Calculated properties

crystal  case  theory  remark  net charge of the molecule from Bader analysis [e]  r_max (longest bond in the molecule) [Å]  largest atomic displacement u_max (glass atoms only) [Å]  strain energy stored in the glass [eV]
GeSe2 (amorphous)  one CH4 molecule, static geometry at the minimum-energy site of one simulation cell, centre 3.27 Å from the closest atom of the guest-free glass, closest contact H···Se = 2.88 Å  r²SCAN+rVV10  a learned potential made the glass  -0.05  1.093  0.16  0.04